With r2SCAN + T-matrix and Boltzmann transport, we obtain for a beryllium atom occupying a carbon lattice site in 3C-silicon carbide (charge state +4, off-site Be (interstitial–vacancy-like), free-carrier scattering neglected, defect concentration 1×10²⁰ cm⁻³) (remark: this method missed its lab check on dopants that give free carriers; the defect's scattering is probably a little low) a mean inverse phonon lifetime at 2 THz from defect-induced force-constant changes alone of 0.31 ns⁻¹, a mean inverse phonon lifetime at 3 THz from defect-induced force-constant changes alone of 2.0 ns⁻¹, a mean inverse phonon lifetime at 4 THz from defect-induced force-constant changes alone of 9.5 ns⁻¹, a mean inverse phonon lifetime at 6 THz from defect-induced force-constant changes alone of 250 ns⁻¹, a mean inverse phonon lifetime at 8 THz from defect-induced force-constant changes alone of 160 ns⁻¹ and a mean inverse phonon lifetime at 12 THz from defect-induced force-constant changes alone of 150 ns⁻¹.
Calculations on a germanium atom occupying an aluminum lattice site in wurtzite aluminum nitride (#186) (N_defect = 1e20 cm^-3, charge state -1, free-carrier scattering omitted) with r2SCAN + T-matrix and Boltzmann transport (remark: this method missed its lab check on dopants that give free carriers; the defect's scattering is probably a little low) yield a mean inverse phonon lifetime at 2 THz from defect-induced force-constant changes alone of 5.7 ns⁻¹, a mean inverse phonon lifetime at 3 THz from defect-induced force-constant changes alone of 110 ns⁻¹, a mean inverse phonon lifetime at 4 THz from defect-induced force-constant changes alone of 340 ns⁻¹, a mean inverse phonon lifetime at 6 THz from defect-induced force-constant changes alone of 82 ns⁻¹, a mean inverse phonon lifetime at 8 THz from defect-induced force-constant changes alone of 110 ns⁻¹ and a mean inverse phonon lifetime at 12 THz from defect-induced force-constant changes alone of 120 ns⁻¹.